Relaxed structures from a DFT study of Co on Al's site in Al4Sb3As (P-43m)

They can include metastable forms and reference structures, such as a clean host or a free molecule. Learned potentials proposed many of the starting structures, and made any amorphous part.

A periodic cell (Al23As6CoSb18, atomic moments summing to 1.9 μB), relaxed in r2SCAN+rVV10 with forces of up to 0.24 eV/Å left:
48
Lattice="-6.0351 -6.0351 6.0351 -6.0351 6.0351 6.0351 -6.0351 0 -12.0703" pbc="T T T"
Sb -9.055 -0.04 -9.004
Al -7.499 1.465 -7.469
Al -10.626 -1.515 -7.416
As -12.043 -5.984 -6.009
As -12.064 -0.021 -6.012
As -6.068 0.011 -6.021
Sb -9.073 3.04 -6.037
Sb -9.051 -3.156 -5.943
Co -10.669 -4.62 -4.632
Al -13.479 -1.509 -4.568
Al -7.487 -1.48 -4.583
Al -10.614 1.447 -4.58
Al -4.609 1.468 -4.582
Sb -11.996 -3.135 -3.043
Sb -15.062 -0.033 -3.018
Sb -9.046 -0.011 -3.019
Sb -3.034 0.006 -3.025
Sb -12.072 3.04 -3.035
Al -10.611 -1.489 -1.468
Al -13.494 1.441 -1.465
Al -7.483 1.457 -1.458
Al -10.666 4.669 -1.492
Al -4.577 -1.443 -1.438
Sb -9.057 3.078 -0.057
Sb -9.039 -3.015 0.02
As -12.034 0 -0.037
As -6.033 0.011 0
Al -13.533 -1.388 1.403
Al -1.442 -1.418 1.43
Al -10.603 1.47 1.415
Al -7.487 4.597 1.444
Al -7.462 -1.443 1.461
Al -4.583 1.429 1.479
Sb -15.128 0.146 2.935
Sb -12.103 -2.97 3.009
Sb -6.031 -3.038 3.031
Sb -9.045 0.013 3.009
Sb -12.039 3.021 3.019
Sb -6.045 3.019 3.018
Al -7.489 -4.607 4.591
Al -10.614 -1.445 4.59
Al -7.473 1.44 4.6
Al -13.497 1.474 4.596
Sb -9.055 -3.033 6.04
As -12.067 0.003 6.033
Sb -9.044 3.018 6.044
Al -10.601 1.437 7.491
Al -10.652 -1.421 10.631

A periodic cell (Al23As6CoSb18, atomic moments summing to 3 μB), relaxed in r2SCAN+rVV10 with forces of up to 0.15 eV/Å left:
48
Lattice="-6.0351 -6.0351 6.0351 -6.0351 6.0351 6.0351 -6.0351 0 -12.0703" pbc="T T T"
Sb -9.046 -0.007 -9.038
Al -10.625 -1.452 -7.456
Al -7.449 1.463 -7.51
As -12.057 -6.031 -6.023
As -12.071 0.015 -6.032
As -6.037 0.008 -6.033
Sb -9.037 3.023 -6.048
Sb -9.133 -3.055 -5.938
Co -10.661 -4.656 -4.65
Al -13.486 -1.461 -4.584
Al -7.482 -1.449 -4.594
Al -10.621 1.459 -4.582
Al -4.594 1.462 -4.589
Sb -11.958 -3.062 -3.096
Sb -15.071 -0.013 -3.01
Sb -9.051 0.001 -3.02
Sb -3.025 0.001 -3.021
Sb -12.085 3.029 -2.997
Al -10.62 4.617 -1.456
Al -10.621 -1.452 -1.45
Al -4.585 -1.452 -1.449
Al -7.472 1.447 -1.445
Al -13.539 1.456 -1.411
Sb -9.042 -3.013 0.004
As -12.063 0.004 -0.002
As -6.028 -0.004 0.001
Sb -9.047 3.028 -0.014
Al -13.53 -1.418 1.447
Al -1.447 -1.443 1.439
Al -10.611 1.451 1.44
Al -7.481 4.591 1.446
Al -7.47 -1.452 1.452
Al -4.581 1.443 1.455
Sb -12.08 -2.999 3.02
Sb -6.029 -3.024 3.027
Sb -9.047 -0.003 3.014
Sb -15.147 0.074 2.965
Sb -12.064 3.014 3.014
Sb -6.036 3.015 3.013
Al -7.476 -4.601 4.594
Al -10.611 -1.45 4.594
Al -13.519 1.442 4.586
Al -7.485 1.451 4.584
Al -4.596 4.591 4.592
Sb -9.043 -3.02 6.042
As -12.066 -0.004 6.033
Sb -9.056 3.013 6.038
Al -10.615 1.44 7.49

A periodic cell (Al23As6CoSb18, charge +2, atomic moments summing to 1.8 μB), relaxed in r2SCAN+rVV10 with forces of up to 0.25 eV/Å left:
48
Lattice="-6.0351 -6.0351 6.0351 -6.0351 6.0351 6.0351 -6.0351 0 -12.0703" pbc="T T T"
Sb -9.056 -0.055 -9.019
Al -7.473 1.406 -7.493
Al -10.68 -1.465 -7.422
Sb -9.034 3.028 -6.065
As -12.044 -6.007 -5.993
As -12.068 0.035 -6.025
As -6.049 0 -6.022
Sb -9.136 -3.149 -5.898
Co -10.68 -4.665 -4.645
Al -13.463 -1.463 -4.625
Al -7.474 -1.44 -4.559
Al -10.609 1.47 -4.582
Al -4.62 1.475 -4.571
Sb -11.928 -3.135 -3.093
Sb -15.06 -0.049 -3.01
Sb -9.035 0.027 -3.019
Sb -3.037 0.01 -3.018
Sb -12.099 3.025 -3.01
Al -10.572 -1.442 -1.459
Al -10.675 4.642 -1.48
Al -4.593 -1.426 -1.444
Al -13.503 1.406 -1.423
Al -7.471 1.473 -1.441
Sb -9.048 3.082 -0.05
Sb -9.035 -3.039 0.019
As -12.031 -0.009 -0.018
As -6.035 0.014 -0.003
Al -13.524 -1.403 1.396
Al -10.586 1.472 1.412
Al -7.492 4.616 1.439
Al -7.448 -1.423 1.46
Al -4.599 1.433 1.478
Sb -15.159 0.151 2.936
Sb -6.031 -3.059 3.034
Sb -12.1 -2.961 3.03
Sb -9.045 0.007 3.005
Sb -12.044 3.004 3.005
Sb -6.054 3.031 3.008
Al -7.485 -4.623 4.601
Al -10.609 -1.426 4.603
Al -13.481 1.462 4.6
Al -7.485 1.461 4.582
Al -4.603 4.591 4.596
Sb -9.045 -3.044 6.047
As -12.066 0.001 6.039
Sb -9.073 3.008 6.026
Al -10.6 1.425 7.485
Al -7.496 4.583 7.464

A periodic cell (Al23As6CoSb18, charge +2, atomic moments summing to 2.9 μB), relaxed in r2SCAN+rVV10 with forces of up to 0.20 eV/Å left:
48
Lattice="-6.0351 -6.0351 6.0351 -6.0351 6.0351 6.0351 -6.0351 0 -12.0703" pbc="T T T"
Sb -9.058 -0.038 -9.008
Al -7.498 1.457 -7.459
Al -10.654 -1.482 -7.42
As -12.048 -6.001 -6.005
As -12.066 -0.004 -6.01
As -6.065 0.015 -6.024
Sb -9.075 3.043 -6.038
Sb -9.086 -3.178 -5.92
Co -10.682 -4.629 -4.641
Al -13.468 -1.484 -4.582
Al -7.466 -1.455 -4.586
Al -10.627 1.453 -4.581
Al -4.619 1.465 -4.576
Sb -11.962 -3.149 -3.057
Sb -15.065 -0.033 -3.011
Sb -9.055 -0.011 -3.033
Sb -3.047 0.001 -3.02
Sb -12.08 3.042 -3.027
Al -13.479 1.429 -1.46
Al -7.471 1.454 -1.456
Al -10.681 4.68 -1.489
Al -10.604 -1.462 -1.444
Al -4.59 -1.434 -1.434
Sb -9.05 3.077 -0.07
Sb -9.039 -3.043 0.017
As -12.024 0.006 -0.03
As -6.042 0.004 -0.005
Al -13.509 -1.379 1.396
Al -1.45 -1.419 1.429
Al -10.585 1.474 1.411
Al -7.479 4.619 1.437
Al -7.451 -1.438 1.458
Al -4.604 1.419 1.471
Sb -15.145 0.159 2.916
Sb -6.029 -3.057 3.04
Sb -12.097 -2.969 3.014
Sb -9.041 0.006 3.008
Sb -12.039 3.006 3.005
Sb -6.048 3.015 3.015
Al -7.487 -4.623 4.602
Al -10.609 -1.438 4.598
Al -7.471 1.439 4.6
Al -13.469 1.462 4.604
As -12.055 0.002 6.035
Sb -9.056 3.011 6.038
Sb -9.052 -3.046 6.052
Al -10.6 1.432 7.486
Al -10.657 -1.414 10.633

A periodic cell (Al23As6CoSb18, charge +4), relaxed in r2SCAN+rVV10:
48
Lattice="-6.0351 -6.0351 6.0351 -6.0351 6.0351 6.0351 -6.0351 0 -12.0703" pbc="T T T"
Sb -9.061 -0.038 -9.016
Al -7.466 1.402 -7.498
Sb -9.006 3.02 -6.061
As -12.016 -6.019 -5.955
As -6.033 -0.001 -6.034
As -12.061 0.065 -6.039
Sb -9.202 -3.2 -5.883
Co -10.673 -4.68 -4.645
Al -13.428 -1.415 -4.633
Al -7.44 -1.41 -4.556
Al -10.618 1.49 -4.599
Al -4.626 1.467 -4.554
Sb -11.902 -3.19 -3.16
Sb -15.069 -0.04 -3.029
Sb -9.065 0.017 -3.049
Sb -3.02 0.021 -2.98
Sb -12.1 3.009 -2.997
Al -10.677 4.633 -1.479
Al -16.633 -1.439 -1.418
Al -10.577 -1.425 -1.449
Al -4.607 -1.433 -1.446
Al -13.498 1.401 -1.405
Al -7.478 1.458 -1.441
Sb -9.058 -3.071 0.003
As -12.044 -0.025 -0.013
As -6.042 0.009 -0.015
Sb -9.049 3.081 -0.043
Al -13.514 -1.409 1.411
Al -7.454 -1.407 1.449
Al -10.582 1.457 1.397
Al -7.49 4.626 1.435
Al -1.477 -1.462 1.464
Al -4.621 1.429 1.468
Sb -15.202 0.156 2.9
Sb -12.099 -2.976 3.044
Sb -6.026 -3.046 3.028
Sb -9.05 0.005 3.003
Sb -12.046 2.982 2.982
Sb -6.05 3.056 3.019
Al -7.439 -4.61 4.631
Al -10.618 -1.416 4.612
Al -13.477 1.462 4.596
Al -7.493 1.474 4.578
Al -4.651 -1.432 4.65
As -12.077 0.004 6.034
Sb -9.074 3.018 6.032
Sb -9.025 -3.04 6.066
Al -10.621 1.428 7.471

A periodic cell (Al23As6CoSb18, charge +4, atomic moments summing to 2.7 μB), relaxed in r2SCAN+rVV10 with forces of up to 0.19 eV/Å left:
48
Lattice="-6.0351 -6.0351 6.0351 -6.0351 6.0351 6.0351 -6.0351 0 -12.0703" pbc="T T T"
Sb -9.066 -0.054 -9.019
Al -7.448 1.403 -7.483
Sb -9.035 3.028 -6.064
As -12.041 -5.986 -5.985
As -12.072 0.019 -6.031
As -6.051 -0.003 -6.024
Sb -9.128 -3.12 -5.875
Co -10.673 -4.641 -4.656
Al -7.454 -1.429 -4.557
Al -10.633 1.445 -4.595
Al -4.629 1.458 -4.584
Sb -11.908 -3.121 -3.115
Sb -15.049 -0.052 -3.012
Sb -9.045 0.02 -3.025
Sb -3.045 0.001 -3.023
Sb -12.105 3.031 -3.018
Al -10.684 4.656 -1.469
Al -10.57 -1.44 -1.434
Al -4.608 -1.413 -1.417
Al -13.497 1.396 -1.4
Al -7.464 1.46 -1.425
Sb -9.047 3.081 -0.058
Sb -9.04 -3.047 0.025
As -12.014 -0.003 -0.015
As -6.051 0.004 0.008
Al -13.5 -1.377 1.391
Al -1.439 -1.422 1.414
Al -10.581 1.472 1.415
Al -7.471 4.635 1.428
Al -7.441 -1.443 1.454
Al -4.627 1.418 1.47
Sb -15.178 0.175 2.905
Sb -6.031 -3.078 3.031
Sb -12.102 -2.976 3.019
Sb -9.042 -0.002 3.002
Sb -12.036 3.005 3.007
Sb -6.055 3.035 3.016
Al -7.483 -4.628 4.617
Al -4.661 -1.474 4.648
Al -10.617 -1.422 4.605
Al -7.472 1.44 4.59
Al -13.472 1.463 4.612
Al -4.628 4.62 4.617
Sb -9.075 -3.061 6.047
As -12.061 0.001 6.025
Sb -9.064 3.006 6.027
Al -7.427 -1.472 7.423
Al -10.61 1.412 7.469

A periodic cell (Al23As6CoSb18, charge -2, atomic moments summing to 1.8 μB), relaxed in r2SCAN+rVV10 with forces of up to 0.25 eV/Å left:
48
Lattice="-6.0351 -6.0351 6.0351 -6.0351 6.0351 6.0351 -6.0351 0 -12.0703" pbc="T T T"
Sb -9.03 0.003 -9.042
Al -7.435 1.526 -7.528
Al -10.553 -1.47 -7.435
As -6.039 0.015 -6.057
As -12.058 -0.007 -6.023
Sb -9.041 3.034 -6.032
Sb -9.142 -3.094 -5.909
Co -10.695 -4.695 -4.68
Al -7.506 -1.459 -4.647
Al -10.614 1.465 -4.58
Al -4.592 1.456 -4.615
Al -13.464 -1.476 -4.517
Sb -11.932 -3.103 -3.114
Sb -6.055 -3.009 -3.013
Sb -15.066 -0.001 -2.988
Sb -9.048 -0.007 -3.017
Sb -3.026 0.008 -3.034
Sb -12.068 3.034 -3.008
Al -10.674 -1.463 -1.475
Al -4.582 -1.458 -1.457
Al -7.484 1.449 -1.455
Al -10.577 4.643 -1.491
Al -13.551 1.522 -1.395
Sb -9.041 -3.001 -0.012
As -12.084 0.009 0.002
As -6.027 0 -0.001
As -0.01 0 -0.007
Sb -9.062 3.018 -0.008
Al -4.564 1.437 1.449
Al -10.64 1.454 1.449
Al -7.484 4.575 1.446
Al -7.471 -1.456 1.458
Al -13.56 -1.393 1.499
Sb -15.165 0.122 2.943
Sb -12.068 -3.01 3.014
Sb -6.017 -3.013 3.041
Sb -9.051 0.006 3.021
Sb -6.027 3.005 3.011
Al -7.468 -4.616 4.597
Al -10.612 -1.458 4.602
Al -13.544 1.403 4.568
Al -7.468 1.439 4.602
Al -4.611 4.601 4.608
Sb -9.025 -3.013 6.049
As -12.065 -0.003 6.047
Sb -9.059 3.004 6.043
Al -10.612 1.43 7.51
Al -7.465 4.602 7.459

A periodic cell (Al23As6CoSb18, charge -4), relaxed in r2SCAN+rVV10:
48
Lattice="-6.0351 -6.0351 6.0351 -6.0351 6.0351 6.0351 -6.0351 0 -12.0703" pbc="T T T"
Sb -9.001 0.005 -9.083
Al -7.427 1.546 -7.557
Al -10.529 -1.463 -7.46
Al -10.683 4.644 -7.417
As -6.046 0.013 -6.082
Sb -9.057 3.033 -6.048
As -11.93 -5.896 -5.928
Sb -9.223 -3.142 -5.904
Al -7.539 -1.485 -4.714
Al -13.425 4.647 -4.673
Co -10.658 -4.615 -4.612
Al -4.589 1.422 -4.624
Al -10.631 1.474 -4.592
Al -13.472 -1.468 -4.507
Sb -11.93 -3.133 -3.165
Sb -6.102 -3.023 -3.028
Sb -15.091 0.007 -2.987
Sb -9.072 -0.045 -3.039
Sb -3.004 -0.01 -3.038
Sb -12.084 3.036 -3.014
Sb -6.049 2.988 -3.033
Al -10.748 -1.471 -1.488
Al -4.582 -1.498 -1.485
Al -7.501 1.4 -1.47
Al -10.569 4.644 -1.51
Al -13.589 1.546 -1.384
Sb -9.07 -3.015 -0.044
As -12.127 0.016 0.012
As -6.027 -0.035 -0.023
Sb -9.076 2.974 -0.017
Al -7.493 -1.481 1.435
Al -4.56 1.421 1.424
Al -7.486 4.518 1.444
Al -13.602 -1.393 1.516
Al -10.671 1.438 1.453
Sb -15.241 0.145 2.887
Sb -6.027 -3.011 3.031
Sb -9.074 -0.02 3.015
Sb -6.002 2.984 3.015
Al -13.588 1.347 4.537
Al -7.408 -4.653 4.637
Al -10.628 -1.497 4.603
Al -7.479 1.432 4.59
Sb -9.012 -3.028 6.036
As -12.081 -0.042 6.044
As -6.03 -0.012 6.029
Sb -9.056 2.994 6.052
Al -10.635 1.415 7.498

A periodic cell (Al23As6CoSb18, charge -3, atomic moments summing to 1.6 μB), relaxed in r2SCAN+rVV10 with forces of up to 0.13 eV/Å left:
48
Lattice="-6.0351 -6.0351 6.0351 -6.0351 6.0351 6.0351 -6.0351 0 -12.0703" pbc="T T T"
Sb -9.029 0.012 -9.046
Al -7.436 1.532 -7.526
Al -10.645 4.592 -7.458
Al -10.544 -1.473 -7.43
As -6.029 0.025 -6.064
As -12.063 -0.004 -6.025
Sb -9.045 3.03 -6.026
Sb -9.118 -3.071 -5.902
Co -10.721 -4.648 -4.692
Al -7.492 -1.432 -4.645
Al -10.629 1.473 -4.583
Al -4.589 1.453 -4.612
Al -13.494 4.591 -4.609
Al -13.463 -1.477 -4.509
Sb -11.932 -3.077 -3.084
Sb -6.071 -3 -3.004
Sb -15.075 0.009 -2.989
Sb -9.055 -0.013 -3.017
Sb -3.024 0.017 -3.031
Sb -12.069 3.034 -2.999
Al -4.582 -1.454 -1.455
Al -10.567 4.654 -1.485
Al -10.682 -1.437 -1.45
Al -7.489 1.44 -1.448
Al -13.558 1.524 -1.389
Sb -9.045 -2.997 -0.02
As -12.094 0.018 0.023
As -6.032 -0.002 -0.004
As -0.015 -0.002 -0.011
Sb -9.063 3.023 0.006
Al -4.558 1.447 1.437
Al -7.483 4.582 1.447
Al -7.478 -1.454 1.452
Al -13.569 -1.383 1.512
Al -10.643 1.454 1.464
Sb -15.184 0.136 2.934
Sb -12.069 -3.006 3.018
Sb -6.014 -2.999 3.047
Sb -9.046 0.009 3.027
Sb -6.015 3.002 3.005
Al -7.464 -4.599 4.6
Al -10.618 -1.449 4.6
Al -13.551 1.383 4.565
Al -7.462 1.463 4.61
Sb -9.018 -3.002 6.047
As -12.063 -0.001 6.048
Sb -9.061 3.005 6.056
Al -10.622 1.447 7.512

A periodic cell (Al23As6CoSb18, charge -1, atomic moments summing to 2.5 μB), relaxed in r2SCAN+rVV10 with forces of up to 0.23 eV/Å left:
48
Lattice="-6.0351 -6.0351 6.0351 -6.0351 6.0351 6.0351 -6.0351 0 -12.0703" pbc="T T T"
Sb -9.039 -0.005 -9.049
Al -10.591 -1.461 -7.459
Al -7.457 1.479 -7.507
Al -10.64 4.606 -7.461
As -12.031 -5.999 -5.999
Sb -9.108 -3.068 -5.969
As -12.066 -0.001 -6.033
As -6.038 0.001 -6.043
Sb -9.047 3.022 -6.041
Co -10.642 -4.612 -4.611
Al -13.49 -1.462 -4.557
Al -7.501 -1.46 -4.615
Al -4.591 1.45 -4.596
Al -10.618 1.456 -4.585
Al -13.493 4.605 -4.607
Sb -11.998 -3.07 -3.076
Sb -6.042 -3.015 -3.019
Sb -15.082 -0.005 -3.008
Sb -9.048 -0.002 -3.016
Sb -3.014 0.005 -3.019
Sb -12.073 3.023 -3.013
Al -10.646 -1.46 -1.466
Al -4.582 -1.454 -1.453
Al -10.603 4.615 -1.474
Al -7.48 1.447 -1.449
Al -13.54 1.479 -1.427
Sb -9.049 -3.013 -0.007
As -12.078 0 -0.005
As -6.028 -0.001 0.002
Sb -9.056 3.021 -0.009
Al -10.63 1.449 1.441
Al -7.483 4.582 1.447
Al -7.477 -1.454 1.451
Al -13.542 -1.423 1.466
Al -4.573 1.444 1.454
Sb -12.074 -3.012 3.015
Sb -6.031 -3.017 3.03
Sb -9.052 0.001 3.017
Sb -15.139 0.066 2.963
Sb -6.029 3.017 3.019
Al -7.46 -4.612 4.608
Al -10.617 -1.455 4.594
Al -13.536 1.426 4.568
Al -7.478 1.447 4.592
Sb -9.038 -3.017 6.039
As -12.072 -0.001 6.034
Sb -9.05 3.017 6.042
Al -10.62 1.443 7.492

A periodic cell (Al23As6CoSb18, charge +1, atomic moments summing to 1.3 μB), relaxed in r2SCAN+rVV10 with forces of up to 0.25 eV/Å left:
48
Lattice="-6.0351 -6.0351 6.0351 -6.0351 6.0351 6.0351 -6.0351 0 -12.0703" pbc="T T T"
Sb -9.047 -0.055 -9.009
Al -7.458 1.414 -7.49
Al -10.664 -1.49 -7.418
Sb -9.037 3.028 -6.059
As -12.045 -5.996 -5.992
As -12.065 0.019 -6.023
As -6.041 0.004 -6.012
Sb -9.102 -3.119 -5.898
Co -10.665 -4.66 -4.655
Al -13.468 -1.486 -4.622
Al -7.471 -1.458 -4.552
Al -10.604 1.457 -4.574
Al -4.602 1.479 -4.569
Sb -11.934 -3.12 -3.1
Sb -15.049 -0.048 -3.006
Sb -9.024 0.018 -3.009
Sb -3.033 0.008 -3.019
Sb -12.086 3.031 -3.004
Al -10.561 -1.471 -1.462
Al -10.662 4.643 -1.471
Al -4.577 -1.437 -1.433
Al -13.507 1.411 -1.426
Al -7.462 1.47 -1.435
Sb -9.024 -3.024 0.025
As -12.024 -0.013 -0.026
As -6.026 0.008 0.01
Sb -9.039 3.079 -0.041
Al -13.519 -1.405 1.398
Al -10.587 1.466 1.417
Al -7.45 -1.444 1.466
Al -4.582 1.432 1.489
Al -7.481 4.612 1.45
Sb -15.153 0.149 2.93
Sb -6.022 -3.055 3.035
Sb -12.096 -2.962 3.025
Sb -9.038 0.005 3.008
Sb -12.029 3.012 3.018
Sb -6.048 3.025 3.018
Al -7.491 -4.608 4.596
Al -10.607 -1.435 4.595
Al -13.487 1.472 4.597
Al -7.485 1.454 4.585
Al -4.602 4.593 4.598
Sb -9.055 -3.036 6.043
As -12.063 0.003 6.035
Sb -9.054 3.01 6.039
Al -10.593 1.425 7.489
Al -7.486 4.582 7.475

A periodic cell (Al23As6CoSb18, charge +1, atomic moments summing to 2.4 μB), relaxed in r2SCAN+rVV10 with forces of up to 0.23 eV/Å left:
48
Lattice="-6.0351 -6.0351 6.0351 -6.0351 6.0351 6.0351 -6.0351 0 -12.0703" pbc="T T T"
Sb -9.06 -0.044 -9.005
Al -7.512 1.45 -7.462
Al -10.645 -1.489 -7.412
As -12.045 -5.995 -6.006
As -12.064 -0.003 -6.006
As -6.066 0.007 -6.027
Sb -9.068 3.042 -6.037
Sb -9.073 -3.192 -5.942
Co -10.683 -4.622 -4.632
Al -13.468 -1.49 -4.571
Al -7.483 -1.46 -4.587
Al -10.612 1.459 -4.579
Al -4.62 1.467 -4.581
Sb -11.983 -3.163 -3.026
Sb -15.06 -0.037 -3.01
Sb -9.044 -0.001 -3.025
Sb -3.034 0.008 -3.028
Sb -12.082 3.035 -3.036
Al -10.606 -1.463 -1.466
Al -13.474 1.428 -1.457
Al -7.48 1.464 -1.461
Al -10.676 4.666 -1.497
Al -4.586 -1.431 -1.448
Sb -9.052 3.085 -0.067
Sb -9.04 -3.031 0.014
As -12.027 -0.001 -0.026
As -6.036 0.014 -0.008
Al -13.531 -1.386 1.398
Al -1.452 -1.422 1.426
Al -10.589 1.476 1.41
Al -7.487 4.601 1.437
Al -7.453 -1.429 1.46
Al -4.593 1.425 1.476
Sb -15.135 0.153 2.941
Sb -6.029 -3.051 3.037
Sb -12.099 -2.962 3.016
Sb -9.045 0.014 3.007
Sb -12.046 3.012 3.005
Sb -6.044 3.024 3.014
Al -7.487 -4.62 4.595
Al -10.604 -1.44 4.602
Al -7.47 1.445 4.597
Al -13.482 1.465 4.599
As -12.061 0 6.036
Sb -9.06 3.012 6.032
Sb -9.041 -3.043 6.053
Al -10.598 1.432 7.491
Al -10.649 -1.424 10.634

A periodic cell (Al23As6CoSb18, charge +1, atomic moments summing to 3.5 μB), relaxed in r2SCAN+rVV10 with forces of up to 0.15 eV/Å left:
48
Lattice="-6.0351 -6.0351 6.0351 -6.0351 6.0351 6.0351 -6.0351 0 -12.0703" pbc="T T T"
Sb -9.044 -0.011 -9.043
Al -10.632 -1.43 -7.453
Al -7.46 1.451 -7.5
Al -10.631 4.595 -7.466
As -12.07 0.027 -6.032
As -6.034 0.004 -6.041
Sb -9.029 3.023 -6.043
Sb -9.138 -3.09 -5.942
Co -10.662 -4.646 -4.623
Al -13.478 -1.434 -4.579
Al -7.48 -1.431 -4.601
Al -10.622 1.467 -4.587
Al -4.601 1.452 -4.581
Sb -11.962 -3.084 -3.097
Sb -15.083 -0.014 -3.01
Sb -9.054 0.008 -3.026
Sb -3.025 0 -3.012
Sb -12.089 3.022 -3.005
Al -4.592 -1.448 -1.451
Al -10.628 4.622 -1.473
Al -10.625 -1.43 -1.447
Al -13.527 1.447 -1.42
Al -7.477 1.448 -1.446
Sb -9.047 -3.038 -0.005
As -18.081 0.002 0.029
As -12.063 0.001 0.001
As -6.034 -0.002 -0.008
Sb -9.044 3.041 -0.023
Al -7.468 -1.435 1.448
Al -1.448 -1.442 1.43
Al -10.606 1.46 1.429
Al -7.482 4.599 1.444
Al -13.518 -1.42 1.453
Al -4.594 1.437 1.454
Sb -12.074 -3.006 3.029
Sb -6.031 -3.032 3.032
Sb -9.049 0.001 3.009
Sb -15.135 0.079 2.956
Sb -12.073 3.007 2.999
Sb -6.037 3.019 3.014
Al -7.463 -4.62 4.609
Al -10.609 -1.441 4.602
Al -13.502 1.428 4.583
Al -7.484 1.457 4.586
As -12.065 -0.004 6.039
Sb -9.066 3.01 6.034
Sb -9.031 -3.033 6.051
Al -10.617 1.44 7.486

A periodic cell (Al23As6CoSb18, charge +3, atomic moments summing to 1.2 μB), relaxed in r2SCAN+rVV10 with forces of up to 0.19 eV/Å left:
48
Lattice="-6.0351 -6.0351 6.0351 -6.0351 6.0351 6.0351 -6.0351 0 -12.0703" pbc="T T T"
Al -7.509 -1.452 -10.593
Sb -9.062 -0.022 -9.014
Al -7.467 1.406 -7.487
Sb -9.016 3.021 -6.055
As -12.035 -6.013 -5.983
As -12.068 0.049 -6.033
As -6.042 0.002 -6.018
Sb -9.159 -3.138 -5.913
Co -10.664 -4.658 -4.636
Al -13.455 -1.434 -4.636
Al -10.619 1.48 -4.588
Al -4.614 1.471 -4.555
Al -7.463 -1.424 -4.545
Sb -11.94 -3.142 -3.129
Sb -15.062 -0.03 -3.03
Sb -9.055 0.024 -3.026
Sb -3.025 0.018 -2.989
Sb -12.095 3.019 -2.994
Al -10.678 4.627 -1.456
Al -16.63 -1.44 -1.435
Al -10.575 -1.427 -1.447
Al -4.599 -1.434 -1.439
Al -13.512 1.408 -1.422
Al -7.474 1.471 -1.434
Sb -9.056 -3.041 0.014
As -12.047 -0.01 -0.015
As -6.039 0.011 -0.005
Sb -9.045 3.079 -0.028
Al -13.515 -1.408 1.408
Al -10.589 1.461 1.411
Al -7.486 4.627 1.45
Al -7.459 -1.414 1.453
Al -4.614 1.442 1.473
Sb -15.182 0.13 2.93
Sb -12.097 -2.972 3.036
Sb -6.026 -3.032 3.025
Sb -9.044 0.014 3.008
Sb -12.047 2.996 2.998
Sb -6.052 3.047 3.028
Al -7.467 -4.579 4.609
Al -10.623 -1.408 4.597
Al -4.651 -1.434 4.633
Al -13.484 1.48 4.608
Al -7.498 1.476 4.585
As -12.074 0.011 6.039
Sb -9.061 3.029 6.04
Sb -9.054 -3.027 6.051
Al -10.61 1.445 7.479

A periodic cell (Al23As6CoSb18, charge +3, atomic moments summing to 2.2 μB), relaxed in r2SCAN+rVV10 with forces of up to 0.22 eV/Å left:
48
Lattice="-6.0351 -6.0351 6.0351 -6.0351 6.0351 6.0351 -6.0351 0 -12.0703" pbc="T T T"
Sb -9.062 -0.053 -9.022
Al -7.457 1.407 -7.495
Sb -9.042 3.021 -6.067
As -12.045 -6 -5.983
As -12.07 0.027 -6.027
As -6.046 0.004 -6.026
Sb -9.141 -3.127 -5.883
Co -10.677 -4.65 -4.653
Al -13.465 -1.463 -4.638
Al -7.454 -1.434 -4.562
Al -10.626 1.458 -4.585
Al -4.623 1.474 -4.577
Sb -11.919 -3.122 -3.106
Sb -15.062 -0.049 -2.999
Sb -9.039 0.021 -3.024
Sb -3.051 0.008 -3.023
Sb -12.097 3.021 -3.004
Al -10.678 4.652 -1.478
Al -10.576 -1.44 -1.445
Al -4.595 -1.422 -1.428
Al -13.502 1.407 -1.419
Al -7.457 1.463 -1.436
Sb -9.05 3.067 -0.055
Sb -9.036 -3.041 0.017
As -12.028 -0.006 -0.018
As -6.037 0.008 0.005
Al -13.513 -1.389 1.393
Al -1.446 -1.442 1.437
Al -10.586 1.468 1.416
Al -7.477 4.63 1.438
Al -7.44 -1.437 1.456
Al -4.609 1.429 1.479
Sb -15.177 0.167 2.924
Sb -6.028 -3.074 3.036
Sb -12.104 -2.967 3.02
Sb -9.042 -0.001 3.01
Sb -12.033 3.007 3.009
Sb -6.054 3.025 3.015
Al -7.482 -4.63 4.61
Al -4.653 -1.464 4.64
Al -10.62 -1.43 4.595
Al -7.476 1.448 4.584
Al -13.469 1.466 4.598
Al -4.621 4.609 4.605
Sb -9.065 -3.05 6.043
As -12.064 0.002 6.028
Sb -9.064 3.006 6.032
Al -10.605 1.415 7.475

A periodic cell (Al23As6CoSb18, charge +3, atomic moments summing to 3.3 μB), relaxed in r2SCAN+rVV10 with forces of up to 0.18 eV/Å left:
48
Lattice="-6.0351 -6.0351 6.0351 -6.0351 6.0351 6.0351 -6.0351 0 -12.0703" pbc="T T T"
Sb -9.067 -0.04 -9.009
Al -10.655 -1.501 -7.41
Al -7.486 1.444 -7.446
As -12.046 -5.982 -6.003
As -12.064 -0.017 -6.022
As -6.067 0.001 -6.022
Sb -9.066 3.049 -6.035
Sb -9.067 -3.179 -5.912
Co -10.68 -4.618 -4.634
Al -13.461 -1.487 -4.591
Al -7.465 -1.456 -4.572
Al -10.633 1.428 -4.595
Al -4.624 1.45 -4.584
Sb -11.962 -3.146 -3.054
Sb -12.083 3.044 -3.057
Sb -15.053 -0.035 -3.016
Sb -9.056 -0.012 -3.03
Sb -3.038 -0.002 -3.022
Al -7.479 1.457 -1.451
Al -10.69 4.678 -1.486
Al -10.602 -1.46 -1.438
Al -4.604 -1.42 -1.421
Al -13.463 1.423 -1.443
Sb -9.053 3.086 -0.071
Sb -9.04 -3.042 0.024
As -12.005 0.014 -0.025
As -6.049 0.013 -0.001
Al -13.494 -1.358 1.391
Al -1.442 -1.396 1.409
Al -10.58 1.481 1.415
Al -7.476 4.615 1.433
Al -7.444 -1.434 1.454
Al -4.618 1.42 1.47
Sb -15.144 0.166 2.904
Sb -6.031 -3.059 3.035
Sb -12.102 -2.98 3.003
Sb -9.043 0.004 3.007
Sb -12.037 3.007 3.014
Sb -6.049 3.025 3.017
Al -7.486 -4.619 4.609
Al -10.615 -1.431 4.599
Al -7.459 1.432 4.599
Al -13.473 1.46 4.613
As -12.063 -0.008 6.029
Sb -9.056 3.002 6.035
Sb -9.065 -3.052 6.052
Al -10.62 1.42 7.475
Al -10.677 -1.399 10.641
